{"formula": "ordered NiGe0.5Si0.5", "sg": "Pmn2_1, No. 31", "case": "+2% axial strain along [010] at fixed cross-section", "xc": "DFT (PBEsol)", "mean nearest-neighbor separation [Å]": 2.309, "shortest Ge nearest-neighbour distance [Å]": 2.353, "maximum first-shell Ge–neighbour separation r_max [Å]": 2.779}
{"formula": "TaGe2", "sg": "I4/mmm", "case": "+3% uniaxial strain along [100], other dimensions held", "xc": "DFT (PBEsol)", "mean nearest-neighbor separation [Å]": 2.763, "shortest Ge nearest-neighbour distance [Å]": 2.756, "maximum first-shell Ge–neighbour separation r_max [Å]": 2.844}
{"formula": "La2TiGaO6", "sg": "P4/mmm, No. 123", "case": "at the lattice parameters of La2TiScO6", "xc": "DFT (PBEsol)", "mean nearest-neighbor separation [Å]": 2.136, "⟨dNN⟩ (Ga site, 6-fold coordination) [Å]": 1.976}
{"formula": "CaIn2Si2", "sg": "P4mm, No. 99", "case": "+1.5% axial strain along [001] at fixed cross-section", "xc": "DFT (PBEsol)", "mean nearest-neighbor separation [Å]": 2.789, "shortest Si nearest-neighbour distance [Å]": 2.694, "maximum first-shell Si–neighbour separation r_max [Å]": 3.180}
{"formula": "ordered Sc0.6Ga0.4N", "sg": "I4/mmm, No. 139", "case": "under biaxial strain of +3% in the (100) plane, other dimensions fixed", "xc": "DFT (PBEsol)", "mean nearest-neighbor separation [Å]": 2.139, "shortest Ga nearest-neighbour distance [Å]": 2.030, "maximum first-shell Ga–neighbour separation r_max [Å]": 2.252}
{"formula": "NiMoAl10", "sg": "P312, No. 149", "case": "under biaxial strain of -1.5% in the (0001) plane, other dimensions fixed", "xc": "DFT (PBE)", "mean nearest-neighbor separation [Å]": 2.731, "shortest Ni nearest-neighbour distance [Å]": 2.716, "maximum first-shell Ni–neighbour separation r_max [Å]": 2.773}
{"formula": "ordered AlAs0.25P0.75", "sg": "P-43m, No. 215", "case": "under biaxial strain of +1.5% in the (111) plane, other dimensions fixed", "xc": "DFT (PBEsol)", "mean nearest-neighbor separation [Å]": 2.402, "shortest As nearest-neighbour distance [Å]": 2.448, "maximum first-shell As–neighbour separation r_max [Å]": 2.462}
{"formula": "YFe3", "sg": "R-3m, No. 166", "case": "under biaxial strain of +1.6% in the (0001) plane, other dimensions fixed", "xc": "DFT (PBE)", "mean nearest-neighbor separation [Å]": 2.597, "shortest Fe nearest-neighbour distance [Å]": 2.458, "maximum first-shell Fe–neighbour separation r_max [Å]": 2.599}
{"formula": "Ge-IV", "case": "under biaxial strain of -3% in the (111) plane, other dimensions fixed", "xc": "DFT (PBEsol)", "mean nearest-neighbor separation [Å]": 2.436, "shortest Ge nearest-neighbour distance [Å]": 2.436, "maximum first-shell Ge–neighbour separation r_max [Å]": 2.452}
{"formula": "LaScO3", "sg": "R3c, No. 161", "case": "at the lattice parameters of YScO3", "xc": "DFT (PBEsol)", "mean nearest-neighbor separation [Å]": 2.083, "⟨dNN⟩ (La site, 6-fold coordination) [Å]": 2.459}
{"formula": "CaH2", "sg": "Pnma, No. 62", "case": "at the lattice parameters of SrH2", "xc": "DFT (PBEsol)", "mean nearest-neighbor separation [Å]": 2.404, "⟨dNN⟩ (Ca site, 9-fold coordination) [Å]": 2.558}
{"formula": "CdGeSeTe", "sg": "R3m, No. 160", "case": "at the lattice parameters of CdSnSeTe", "xc": "DFT (PBE)", "mean nearest-neighbor separation [Å]": 2.821, "⟨dNN⟩ (Ge site, 6-fold coordination) [Å]": 3.057}
{"formula": "InS", "case": "freestanding sheet, biaxially strained in plane by +1.6%", "xc": "DFT (PBEsol)", "mean nearest-neighbor separation [Å]": 2.528, "z_max − z_min of the atomic positions [Å]": 5.087, "shortest S nearest-neighbour distance [Å]": 2.528, "maximum first-shell S–neighbour separation r_max [Å]": 2.528}
{"formula": "La2Au4AgAl", "sg": "R-3m, No. 166", "case": "at the lattice parameters of La2Au4AgPb", "xc": "DFT (PBE)", "mean nearest-neighbor separation [Å]": 3.045, "⟨dNN⟩ (Al site, 14-fold coordination) [Å]": 3.325}
{"formula": "ordered Zr0.5Ti0.5O2", "sg": "P-3m1, No. 164", "xc": "DFT (PBEsol)", "remark": "doubtful", "mean nearest-neighbor separation [Å]": 1.845}
{"formula": "TaPt2Se4Te2", "sg": "C2/m, No. 12", "case": "at the lattice parameters of VPt2Se4Te2", "xc": "DFT (PBEsol)", "mean nearest-neighbor separation [Å]": 2.578, "⟨dNN⟩ (Ta site, 6-fold coordination) [Å]": 2.621}
{"formula": "1T-CrS2", "case": "+2.4% axial strain along [1-100] at fixed cross-section", "xc": "rev-vdW-DF2", "mean nearest-neighbor separation [Å]": 2.345, "shortest Cr nearest-neighbour distance [Å]": 2.345, "maximum first-shell Cr–neighbour separation r_max [Å]": 2.358}
{"formula": "PtS2", "case": "freestanding sheet", "xc": "DFT (PBE)", "mean nearest-neighbor separation [Å]": 2.403, "z_max − z_min of the atomic positions [Å]": 2.462, "lattice parameter a [Å]": 3.575, "⟨dNN⟩ (S site, 3-fold coordination) [Å]": 2.403}
{"formula": "ordered ZrS0.5Se1.5", "case": "freestanding sheet", "xc": "DFT (PBE)", "mean nearest-neighbor separation [Å]": 2.632, "z_max − z_min of the atomic positions [Å]": 3.299, "lattice parameter a [Å]": 3.771, "b [Å]": 13.05, "⟨dNN⟩ (Zr site, 6-fold coordination) [Å]": 2.673}
{"formula": "Bi3TeSe2", "sg": "P-3m1, No. 164", "case": "under biaxial strain of +3% in the (0001) plane, other dimensions fixed", "xc": "PBE+D3(BJ)", "mean nearest-neighbor separation [Å]": 3.006, "shortest Bi nearest-neighbour distance [Å]": 2.920, "maximum first-shell Bi–neighbour separation r_max [Å]": 3.495}
{"formula": "AsF5", "sg": "I4/m", "case": "+1.6% biaxial strain in the (001) plane, other dimensions held", "xc": "PBE+D3(BJ)", "mean nearest-neighbor separation [Å]": 1.762, "shortest As nearest-neighbour distance [Å]": 1.729, "maximum first-shell As–neighbour separation r_max [Å]": 1.928}
{"formula": "InGa7PAs7", "sg": "Cm, No. 8", "case": "under biaxial strain of +3% in the (001) plane, other dimensions fixed", "xc": "DFT (PBE)", "mean nearest-neighbor separation [Å]": 2.512, "shortest P nearest-neighbour distance [Å]": 2.439, "maximum first-shell P–neighbour separation r_max [Å]": 2.511}
{"formula": "CuClBr", "case": "freestanding sheet, at the lattice parameters of NiClBr", "xc": "DFT (PBEsol)", "mean nearest-neighbor separation [Å]": 2.437, "z_max − z_min of the atomic positions [Å]": 2.786, "⟨dNN⟩ (Cu site, 6-fold coordination) [Å]": 2.463}
{"formula": "Ga7AlN2As6", "sg": "R3m", "case": "on the lattice of Ga7AlN2P6", "xc": "DFT (PBE)", "mean nearest-neighbor separation [Å]": 2.220, "⟨dNN⟩ (As site, 4-fold coordination) [Å]": 2.349}